Calculations on Na at the Ga position in GaAs (charge -1, spin 1/2, about C3v symmetry, nucleus: As with 3 Ga at 2.40 to 2.41 Å and 1 Na at 2.65 Å, 4.55 Å from the atom with the most spin, mean of 3 alike) with DD-PBE0 on HSE06 geometries yield a ⁷⁵As nuclear quadrupole coupling constant of -116 MHz and a site spin magnetisation (Voronoi-cell integration) of 0.019 electrons.